Computed values

DD-PBE0 on HSE06 geometries gives Ag_Al in wurtzite AlN [P63mc] (charge -1, spin 1/2, about C3v symmetry, nucleus: Al with 4 N at 1.84 to 1.91 Å, 4.97 Å from the atom with the most spin, mean of 3 alike) a ²⁷Al CQ of -3.43 MHz and a net unpaired spin inside the atomic Voronoi polyhedron of 0.004 electrons.

PBEsol on HSE06 geometries predicts that the Zr_Al-Ge_Al associate in alpha-Al2O3 [R-3c] (charge +1, spin 1/2, about C3 symmetry, nucleus: Al with 6 O at 1.83 to 1.98 Å, 3.41 Å from the atom with the most spin, mean of 3 alike) (remark: this charge is never the stable one) has a ²⁷Al CQ of 2.74 MHz and a net unpaired spin inside the atomic Voronoi polyhedron of 0.002 electrons.